Cs3Zn2F7 [I4/mmm] by r²SCAN+rVV10 -> magnetic moment 0.0 Bohr magnetons per atom
Na3Fe3TiO8 [P2/m] by r²SCAN+U -> magnetic moment 0.0 Bohr magnetons per atom